formula; symmetry; case; method; remark; result
MnCuCo₄Sn₂; P4/mmm, No. 123; 2/2 superlattice; hybrid DFT (HSE06); doubtful: it relaxed to a cell whose proportions differ from the given one's by over 8%; "density of states within about 0.4 eV of the Fermi level 0.298 states/eV per atom; spin polarisation near the Fermi level -22.68 %; largest spin moment on one atom 4.055 μB"
Nb₂Mo₂C₃; R3m, No. 160; 4/4 superlattice; DFT-LDA; -; formation energy -0.33 eV per atom